Simulation summary

formula	space group	theory	median energy of the optical transitions [eV]
β-zinc diphosphate	C2/m, monoclinic	HSE06+BSE	10.73